Simulation summary

rev-vdW-DF2 predicts that Ag2HfMoF12 (silver hafnium molybdenum fluoride) (Cmmm, orthorhombic) (at 6 GPa) has a cell length a of 7.006 Å, a c lattice constant of 8.935 Å, a density of 5.639 g/cm³, a ⟨dNN⟩ of 1.956 Å, a minimum distance from Ag to its nearest neighbors of 2.208 Å and a longest center-to-vertex distance in the Ag coordination polyhedron of 2.208 Å.